* ScNiAl2 in Cmcm: DFT-r2SCAN shear modulus 73 GPa, Young's modulus 180 GPa
* Li8NiMn3O12 in P2: r2SCAN+rVV10 shear modulus 95 GPa, Young's modulus 229 GPa
* Ba2PbO3 in P213: DFT-r2SCAN shear modulus 14 GPa, Young's modulus 37 GPa
* Ba2P in R-3m: DFT-r2SCAN shear modulus 6 GPa, Young's modulus 17 GPa
* IrAg53Au6Zn20 in R3m: DFT-r2SCAN shear modulus 27 GPa, Young's modulus 75 GPa
* NaSbTe2 in C2/c: r2SCAN+rVV10 shear modulus 13 GPa, Young's modulus 31 GPa
* AlGeTaO6 in P42nm: DFT-r2SCAN shear modulus 140 GPa, Young's modulus 353 GPa
* Fe4Co3Pt in R-3m: DFT-r2SCAN shear modulus 76 GPa, Young's modulus 201 GPa
* Ca6ZrO8 in Cmc21: DFT-r2SCAN shear modulus 58 GPa, Young's modulus 144 GPa
* potassium lanthanum fluoride (KLaF4) in Pnma: DFT-r2SCAN shear modulus 27 GPa, Young's modulus 70 GPa
* NaRh5P3 in Cmcm: DFT-r2SCAN shear modulus 38 GPa, Young's modulus 105 GPa
* Mn2Co2CuSb2 in P-4m2: DFT-r2SCAN shear modulus 56 GPa, Young's modulus 143 GPa
* dicalcium ferrite (Ca2Fe2O5) in Cmc21: r2SCAN+U shear modulus 62 GPa, Young's modulus 163 GPa
* CoTi2Te4 in P2/c: DFT-r2SCAN shear modulus 35 GPa, Young's modulus 85 GPa
* Ni3In2Sb in Immm: DFT (LDA) shear modulus 57 GPa, Young's modulus 151 GPa
* MoAs23Te12Se24 in Pm: r2SCAN+rVV10 shear modulus 19 GPa, Young's modulus 45 GPa
* Mg3Mn2Te5 in Imm2: DFT-r2SCAN shear modulus 13 GPa, Young's modulus 35 GPa
* Mg4Se3S in P-6m2: r2SCAN+rVV10 shear modulus 41 GPa, Young's modulus 102 GPa
* Sr11InSb9 in Iba2: r2SCAN+rVV10 shear modulus 24 GPa, Young's modulus 58 GPa
* BaAl2C2 in I4/mmm: DFT-r2SCAN shear modulus 65 GPa, Young's modulus 159 GPa
* Li2Zr3N4 in P63mc: DFT-r2SCAN shear modulus 109 GPa, Young's modulus 257 GPa
* La3AlO6 in Cmc21: r2SCAN+rVV10 shear modulus 50 GPa, Young's modulus 132 GPa
* RbLiNb2O4 in P-3m1: DFT-r2SCAN shear modulus 98 GPa, Young's modulus 242 GPa
* Ba7Ta6O21 in C2/m: DFT-r2SCAN shear modulus 51 GPa, Young's modulus 135 GPa